r2SCAN+rVV10 run on M-phase (P21/c) ZrO₂ (1̄11) film with 3 layers of metal ions and vacuum on both sides, clean slab with optimized in-plane lattice vectors, areas as cleaved (remark: the same calculation in HSE06 missed its lab check; the k-mesh can miss a band edge) finished: ionisation potential from the bulk valence band maximum averaged over the two faces = 7.16 eV
HSE06 on r2SCAN+rVV10 geometries run on M-phase (P21/c) Hf₀.₅Zr₀.₅O₂ (001) film with 6 layers of metal ions and vacuum on both sides, alternating Hf/Zr planes, 1 extra O in peroxide form per face per 27 Å² cell (remark: this method missed its lab check; the k-mesh can miss a band edge) finished: ionisation potential from the bulk valence band maximum at the higher-vacuum-level face = 8.61 eV, bulk-referenced ionization potential on the side with the lower vacuum level = 8.27 eV
one-shot HSE06 on r2SCAN+rVV10 orbitals and geometries run on unsupported (011) nanosheet comprising 5 cationic layers of orthorhombic Pbcn-HfO₂, indices defined for lattice constants 4.9, 5.7, 5.2 Å, nothing adsorbed (remark: this method missed its lab check; it may have no barrier to the lower form; only metastable; the k-mesh can miss a band edge) finished: ionisation potential from the bulk valence band maximum averaged over the two faces = 7.62 eV